{"compound": "CrMo2N", "space_group": "P63/mmc, #194", "method": "SevenNet-0 (machine-learned potential)", "formation enthalpy [eV per atom]": -0.18}
{"compound": "AlCu2Co2Ni", "space_group": "Imm2, #44", "method": "HSE", "total magnetic moment per atom [Bohr magnetons per atom]": 0.78}
{"compound": "Hg2Cd3Se3TeS", "space_group": "Cm, #8", "method": "GGA-PBEsol", "formation enthalpy [eV per atom]": -0.37}
{"compound": "CuCo", "space_group": "P3m1, #156", "method": "LDA", "total magnetic moment per atom [Bohr magnetons per atom]": 0.76}
{"compound": "FeS2I", "space_group": "C2/m, #12", "method": "GGA-PBEsol", "near-Fermi-level density of states (DOS, window half-width ≈ 0.4 eV) [states/eV per atom]": 0.839, "maximum spin magnetic moment on a single atom [μB]": 0.405}
{"compound": "Cr2ScSi2", "space_group": "I4/mmm, #139", "method": "MACE-MPA-0 (machine-learned potential)", "remark": "not the ground state", "formation enthalpy [eV per atom]": -0.42}
{"compound": "In3Pu", "space_group": "Pm-3m, #221", "method": "LDA", "volume per atom [A^3/atom]": 23.0}
{"compound": "Pd9Fe2Zr", "space_group": "P4/mmm, #123", "method": "PET-OMat-S (machine-learned potential)", "remark": "without LO-TO splitting", "maximum zone-center phonon frequency (no LO-TO splitting) [cm-1]": 203}
{"compound": "PbSi5", "space_group": "Fmm2, #42", "system": "under 1 GPa", "method": "GGA-PBEsol", "volume per atom [A^3/atom]": 23.7}
{"compound": "GaRuMn2", "space_group": "P4/mmm, #123", "method": "r²SCAN", "volume per atom [A^3/atom]": 13.7}
{"compound": "B3AlN2As2", "space_group": "Pm, #6", "method": "PET-MAD-S 1.6 (machine-learned potential)", "volume per atom [A^3/atom]": 11.0}
{"compound": "Au2GeO3", "space_group": "P21/m", "method": "rev-vdW-DF2", "density [g/cm^3]": 10.01, "average nearest-neighbour interatomic distance [Å]": 1.931, "lattice parameter a [Å]": 2.841, "b lattice parameter [Å]": 9.896, "c-axis lattice parameter [Å]": 6.073, "conventional-cell β [degrees]": 90.32}
{"compound": "C6H8As2", "space_group": "P21/c, #14", "method": "HSE06+D3(BJ)", "calculated E_g [eV]": 1.73}
{"compound": "SnCu3", "space_group": "P63/mmc, #194", "system": "under biaxial strain of +2.4% in the (11-20) plane, other dimensions fixed", "method": "GGA-PBEsol", "optical reflectivity at a wavelength of 589 nm [%]": 69.46, "index of refraction n for 589 nm light": 2.399, "absorption index k at 589 nm": 4.458, "index of refraction n for 193 nm light": 1.012, "absorption index k at 193 nm": 2.111}
{"compound": "Hg4PbS5", "space_group": "I4/mmm, #139", "system": "under 1 GPa", "method": "GAM", "volume per atom [A^3/atom]": 24.1}
{"compound": "CoTa", "space_group": "R-3m, #166", "method": "HSE", "remark": "doubtful", "formation enthalpy [eV per atom]": 0.12}
{"compound": "SrRaSTe", "space_group": "R3m, #160", "method": "LDA", "harmonic mean of the directional hole effective masses [m_0]": 0.446}
{"compound": "Ti2SSe3", "space_group": "P21/m", "method": "MACE-MPA-0 (machine-learned potential)", "remark": "doubtful: it includes the strain energy of another functional's geometry", "ΔE vs. Pmm2 order [meV per atom]": -3.743}
{"compound": "CoSn2N2", "space_group": "I4/mmm, #139", "method": "GGA-PBEsol", "near-Fermi-level density of states (DOS, window half-width ≈ 0.2 eV) [states/eV per atom]": 0.652, "spin polarization ratio near the Fermi energy [%]": -49.78}
{"compound": "MgAl2O4", "space_group": "Cmcm", "method": "HSE", "calculated lowest direct bandgap [eV]": 7.148}
{"compound": "Pt5Cr", "space_group": "P4/mmm, #123", "method": "optB86b-vdW", "total magnetic moment per atom [Bohr magnetons per atom]": 0.08}
{"compound": "α-krypton difluoride", "system": "under 4 GPa", "method": "vdW-DF2", "remark": "doubtful", "harmonic mean of the directional hole effective masses [m_0]": 2.423}
{"compound": "MnCr2PbSe6", "space_group": "R3", "method": "TM", "total magnetic moment per atom [Bohr magnetons per atom]": 0.90}
{"compound": "polar orthorhombic hafnia", "space_group": "Pca21, #29", "system": "-2.25% [001] uniaxial strain", "method": "HSE", "longest O–neighbour distance in the first coordination sphere [Å]": 2.234, "mean ε_trans [%]": 0.494}
{"compound": "InAgPd2Sc4", "space_group": "R-3m, #166", "system": "(11-20)-plane biaxial strain: -0.5%", "method": "GGA-PBEsol", "volume per atom [A^3/atom]": 18.9}
{"compound": "LaFeCo", "space_group": "Imma", "method": "r²SCAN", "total magnetic moment per atom [Bohr magnetons per atom]": 1.01}
{"compound": "Cr3Mo3W6C7N5", "space_group": "P1, #1", "system": "(001)-plane biaxial strain: +1%", "method": "r²SCAN", "volume per atom [A^3/atom]": 9.9}
{"compound": "ZnPdSc2", "space_group": "Fm-3m, #225", "method": "PET-MAD-S 1.6 (machine-learned potential)", "formation enthalpy [eV per atom]": -0.68}
{"compound": "Ga2SeSTe", "space_group": "Cc, #9", "system": "shear strain of +3% between the [010] and [001] directions", "method": "HSE", "remark": "doubtful", "average electron effective mass [m_0]": 0.38}
{"compound": "Co8Ir3Fe3", "space_group": "Cmmm, #65", "method": "GGA-PBEsol", "longest Ir–neighbour distance in the first coordination sphere [Å]": 2.626}
{"compound": "alpha-silver gallium oxide", "space_group": "R-3m, #166", "method": "LDA", "calculated E_g [eV]": 0.65, "observed": "band gap = 2.38 eV (α, delafossite)"}
{"compound": "Zr2Sn3SSe9", "space_group": "P3m1, #156", "method": "r²SCAN+D3(BJ)", "formation enthalpy [eV per atom]": -0.91}